First-principles data

amorphous SiO2 with a surface OH density of 4.1 nm⁻², C atom (in C5H9N2, which has no bond to the surface; bonded to H, C and N; one of 2 alike) of reacted 1,3-dimethylimidazol-2-ylidene (turned into C5H9N2 (with H from the slab, with no bond to the surface)), coverage 0.69 × 10¹⁴ cm⁻² by r²SCAN+rVV10 (remark: one small patch, and a learned potential made the glass; the surface is metastable, as it has a lower form; other products may be lower) -> bond length C-H 1.08 Å, bond length C-C 1.36 Å, bond length C-N 1.38 Å, height above the adsorbate-free surface's top heavy atom -0.2 Å
Ru(0001)-(2×2) with 0.25 ML of O in hcp sites, C atom (bonded to H, 2 C and Co, and to Ru of the surface) of intact adsorbed CoCp2, coverage 0.99 × 10¹⁴ cm⁻² by r²SCAN+rVV10 -> bond length C-H 1.19 Å, bond length C-C 1.44 Å, bond length C-Co 2.13 Å, bond length C-Ru (to the surface) 2.22 Å, height above the adsorbate-free surface's top heavy atom 1.1 Å
Mo(110) surface with a 1/2 ML (2×1) oxygen overlayer in threefold sites, C atom (in C4H9S; bonded to 3 H and C) of reacted BuSH (split into C4H9S (on Mo) and H (on Mo)), coverage 0.89 × 10¹⁴ cm⁻² by r²SCAN+rVV10 (remark: other products may be lower) -> bond length C-H 1.09 Å, bond length C-C 1.52 Å, height above the adsorbate-free surface's top heavy atom 3.1 Å